First-principles data

* BaEr2ZnO5 (Pnma): r²SCAN shifted to the HSE06 gap refractive index at 589 nm (along a) 2.02, refractive index at 589 nm (along b) 2.01, refractive index at 589 nm (along c) 2.01
* KAg2NbSe4 (Ama2, #40): r²SCAN+rVV10 shifted to the HSE06 gap refractive index at 589 nm (along a) 2.74, refractive index at 589 nm (along b) 2.83, refractive index at 589 nm (along c) 2.81
* Pd3CuAu4 (C2/m, #12): DFT-r2SCAN plasma frequency 6.11 eV, rms Fermi velocity 8.70 ×10⁵ m/s, resistivity times mean free path 11.8 ×10⁻¹⁶ Ω m², lowest plasma frequency 5.86 eV, highest plasma frequency 6.41 eV, resistivity times mean free path along best axis 10.6 ×10⁻¹⁶ Ω m²
* CrPt7 (Fm-3m, #225): DFT-r2SCAN sizes of spin moments (with spin-orbit coupling, Cr) 3.37 μB, net spin moment (with spin-orbit coupling) 4.29 μB per formula unit